Computed values

An In atom (neighbours O at 2.08, 2.14, 2.14, 2.19, 2.26 and 2.33 Å; nearest metal Zn at 3.04 Å; 3.87 Å from the defect) at an O vacancy with one H 3.1 Å away (charge 0; as H on metal; the missing O was bonded to 3 In and 1 Zn; the metals nearest to the vacant site are In at 1.8 Å, In at 2.2 Å, In at 2.2 Å, In at 3.4 Å and In at 3.5 Å) in amorphous oxide of In and Zn in the atomic ratio 2:1 was studied in HSE06 on r2SCAN geometries (remark: a learned potential made the glass; the structure isn't a minimum in HSE06; this form is never the stable one in HSE06), where its s-orbital spin population in the atom's PAW sphere equals -0.001 electrons, its α minus β p-electron population in the atom's PAW sphere equals -0.001 electrons and its on-site d spin population (PAW sphere) equals 0.000 electrons.
A Ga atom (neighbours O at 1.84, 1.89 and 2.14 Å; H at 1.99 Å; nearest metal Zn at 2.73 Å; 1.87 Å from the defect) with the most spin in its sphere at an O vacancy holding one H (charge 0; as H on metal; the missing O was bonded to 2 Ga and 1 Zn; nearest metals Ga at 1.7 Å, Ga at 1.9 Å, Zn at 2.6 Å, Ga at 3.0 Å and Ga at 3.2 Å) in a-InGaZnO (In:Ga:Zn = 1:2:1) was studied in LAK on r2SCAN geometries (remark: a learned potential made the glass; it may ionize in a larger cell; this form is never the stable one in HSE06), where its s-orbital spin population in the atom's PAW sphere equals 0.185 electrons, its α minus β p-electron population in the atom's PAW sphere equals 0.109 electrons and its on-site d spin population (PAW sphere) equals 0.000 electrons.
An H atom (neighbours Ga at 1.67 Å (which has 4 O); nearest O at 2.43 and 2.56 Å) at an O vacancy holding one H (charge 0; as H on metal; the missing O was bonded to 1 In, 2 Ga and 1 Zn; nearest metals Ga at 1.9 Å, Zn at 2.1 Å, Ga at 2.5 Å, In at 2.7 Å and Ga at 3.3 Å) in amorphous In-Ga-Zn oxide (In:Ga:Zn = 2:3:1) was studied in r²SCAN (remark: a learned potential made the glass; it may ionize in a larger cell; this form is never the stable one in HSE06), where its s-orbital spin population in the atom's PAW sphere equals 0.007 electrons.
An In atom (neighbours O at 2.05, 2.14 and 2.16 Å; H at 1.91 Å; nearest metal Zn at 2.81 Å; 1.48 Å from the defect) at an O vacancy holding one H (charge 0; as H on metal; the missing O was bonded to 1 In, 1 Ga and 1 Zn; nearest metals In at 1.5 Å, Ga at 1.8 Å, Zn at 2.2 Å, Zn at 3.4 Å and Zn at 3.5 Å) in InGaZnO4 (amorphous, low density, 5.24 g/cm³) was studied in LAK on r2SCAN geometries (remark: a learned potential made the glass; this form is never the stable one in HSE06), where its s-orbital spin population in the atom's PAW sphere equals 0.021 electrons, its α minus β p-electron population in the atom's PAW sphere equals 0.037 electrons and its on-site d spin population (PAW sphere) equals 0.015 electrons.
Within HSE06 on r2SCAN geometries, an In atom (neighbours O at 2.04, 2.10, 2.13, 2.16 and 2.23 Å; nearest metal In at 3.04 Å; 4.28 Å from the defect) at an O vacancy (charge +1; the missing O was bonded to 2 In, 1 Ga and 1 Zn; nearest metals Ga at 2.2 Å, Zn at 2.2 Å, In at 2.4 Å, In at 2.7 Å and In at 3.2 Å) in a-InGaZnO (In:Ga:Zn = 2:1:1) (remark: a learned potential made the glass; this form is never the stable one in HSE06) is found to have a s-orbital spin population in the atom's PAW sphere of 0.002 electrons, an α minus β p-electron population in the atom's PAW sphere of 0.000 electrons and an on-site d spin population (PAW sphere) of 0.000 electrons.
Within r²SCAN, an O atom (neighbours In at 2.06 Å (which has 6 O), In at 2.07 Å (6 O), In at 2.14 Å (4 O); 3.14 Å from the defect) at an O vacancy with one H 3.4 Å away (charge 0; as H on metal; the missing O was bonded to 2 In and 1 Ga; the metals nearest to the vacant site are In at 2.0 Å, In at 2.1 Å, In at 3.4 Å, In at 3.5 Å and In at 3.7 Å) in amorphous oxide of In and Ga in the atomic ratio 3:1 (remark: a learned potential made the glass; this form is never the stable one in HSE06) is found to have a s-orbital spin population in the atom's PAW sphere of 0.007 electrons and an α minus β p-electron population in the atom's PAW sphere of 0.080 electrons.
An O atom (neighbours Ga at 1.86 Å (which has 4 O), Ga at 1.98 Å (5 O), Ga at 2.00 Å (4 O), Ga at 2.14 Å (4 O); 3.1 Å from the defect) at an O vacancy (charge +1; the missing O was bonded to 2 Ga and 1 Zn; nearest metals Ga at 1.7 Å, Zn at 2.3 Å, Ga at 3.1 Å, Ga at 3.3 Å and Ga at 3.4 Å) in amorphous oxide of Ga and Zn in the atomic ratio 2:1 was studied in HSE06 on r2SCAN geometries (remark: a learned potential made the glass; it may ionize in a larger cell; this form is never the stable one in HSE06), where its s-orbital spin population in the atom's PAW sphere equals 0.008 electrons and its α minus β p-electron population in the atom's PAW sphere equals 0.041 electrons.
An O atom (neighbours In at 2.06 Å (which has 3 O), In at 2.15 Å (6 O), In at 2.18 Å (5 O), In at 2.23 Å (5 O); 4.28 Å from the defect) at an O vacancy holding one H (charge 0; as H on metal; the missing O was bonded to 2 In and 1 Zn; nearest metals Zn at 1.8 Å, In at 1.8 Å, In at 3.3 Å, Ga at 3.5 Å and In at 3.5 Å) in a-InGaZnO (In:Ga:Zn = 4:2:3) was studied in HSE06 on r2SCAN geometries (remark: a learned potential made the glass; it may ionize in a larger cell; this form is never the stable one in HSE06), where its s-orbital spin population in the atom's PAW sphere equals 0.010 electrons and its α minus β p-electron population in the atom's PAW sphere equals 0.060 electrons.